Computed values

When orthorhombic Sc3Au3ZnSn2 (Amm2, no. 38) is calculated with AM05 (remark: doubtful: it includes the strain energy of another functional's geometry), the energy relative to the composition-weighted average of ScAuSn and ScAuZn in their P-62m forms is -39.51 meV per atom.